Calculated properties

| formula | case | theory | remark | energy required for desorption of the etch product [eV] |
|---|---|---|---|---|
| fluorinated monoclinic ZrO$_2$(-111) surface at a F coverage of 18.0 nm⁻² | reaction Zr(CH3CN)* + 4 F* → Zr vacancy + ZrF4(CH3CN)(g) at a top Zr atom (originally bonded to 6 F; already out on the surface, 6.4 Å from its lattice site), in a rebuilt form of the surface, 1.33 nm² cell | ωB97M-V//r2SCAN+rVV10 | not checked against measurements; includes a rearrangement of the surface; the surface has many rebuilt forms, and lower ones may exist; the surface is metastable, as it has a lower form | 3.29 |
| (01-12) face of α-AlF$_3$ after addition of one AlF$_3$ formula unit | reaction Al(N2H4)2* + 3 F* → AlF3(N2H4)2(g) at the added Al atom (originally bonded to 5 F), 1.92 nm² cell | HSE06-D3(BJ)//r2SCAN+rVV10 | not checked against measurements; a state may be metastable | 4.31 |